r²SCAN+D3(BJ) predicts that aluminum antimonide (AlSb) (F-43m, no. 216) has a ΔE_f of -0.24 eV atom⁻¹. When AlSb (F-43m) is measured, the formation enthalpy is -50.2 kJ/mol (zincblende, 300 K). MACE-MPA-0 (machine-learned potential) gives Ta2S5 (Cmmm, no. 65) a lowest q = 0 optical phonon frequency ν_opt (minus sign if imaginary) of -116.8 cm⁻¹. EAM (force field) gives W2Ta3 (Fmmm, no. 69) (-1% [100] uniaxial strain) an E_strained − E_unstrained of 1.106 meV per atom and a uniaxial stress (+ tensile, − compressive) of -2.072 GPa. Tersoff (force field) gives SiGe (P21/m) (+2% biaxial strain in the (001) plane, other dimensions held) an E_strained − E_unstrained of 10.86 meV per atom and a mean in-plane stress σ_∥ (positive = tensile) of 3.912 GPa. PBE+D3(BJ) gives ScSbSeTe2 (C2/m, no. 12) an atomic volume of 28.4 Å³/atom. DFT-PBE predicts that LaPd (Cmcm) has an atomic volume of 26.0 Å³/atom. MS2 gives NiMn2SnO6 (R3) (+3% biaxial strain in the (0001) plane) a theoretical E_gap of 0.23 eV. rigid-ion Morse (force field) gives Sn3SiO8 (P2) (+3% uniaxial strain along [100]) an atomic volume of 11.1 Å³/atom. DFT-PBEsol gives ZnCd2WN4 (Pc, no. 7) (-0.75% equibiaxial strain in (001)) an atomic volume of 14.0 Å³/atom. PBE0@PBE predicts that Zr3Si3N8 (R3, no. 146) (-1% [0001] uniaxial strain) has a theoretical E_gap of 4.47 eV. PBE+D4 gives In2NP (Pmc21, no. 26) a Θ_D (elastic) of 309.5 K. DFT-PBEsol predicts that Ti3Ta2Al11 (P4mm) has a N(E) within ~0.4 eV of E_F of 0.404 states/eV per atom. DFT-r2SCAN gives a nanosheet of In3Ga3Se4Te2 an ionization potential (IP) of 5.94 eV. DFT-PBE gives CdCrF4 (I4/mcm) (+4.5% shear strain between [110] and [001]) a magnetic moment of 0.67 μB/atom. DFT-PBEsol predicts that LuPdIn (P-62m, no. 189) (-2% equibiaxial strain in (0001)) has a N(E) within ~0.2 eV of E_F of 0.630 states/eV per atom and a mean in-plane stress σ_∥ (positive = tensile) of -2.526 GPa. MEAM (force field) predicts that MnFeCo (I4mm, no. 107) (+2.25% shear deformation between [100] and [001]) has an E_strained − E_unstrained of 1.395 meV per atom and a shear stress component of 1.700 GPa.